Calculated properties

In5As2Sb3 (C2/m), neutral Sb-on-In antisite (site 3 of 3), 30-atom cell, from the pure elements / PBEsol / defect formation energy 0.12 eV